Simulation summary

the reaction CCHCHCCHO* → CHCHCCHO* + C* on Ir(111); r2SCAN+rVV10//rev-vdW-DF2 (remark: not checked against measurements); reaction energy (each species adsorbed separately) -0.07 eV
the reaction cyclo[CH2CH2CH2CH2CH]* → cyclo[CH2CH2CH2CHCH]* + H* on W(110); RPBE//rev-vdW-DF2 (remark: not checked against measurements); reaction energy (each species adsorbed separately) -0.68 eV